Computed values

With MACE-MPA-0+D3(BJ) (machine-learned potential), we obtain for orthorhombic ZnSb (uniaxial strain ε = -2% along [100]) an E_strain of 1.678 meV atom⁻¹ and a σ (uniaxial, tension positive) of -1.103 GPa. With PBE0, we obtain for TiHfInCuO6 (R3) a calculated direct gap Eg,dir of 3.225 eV.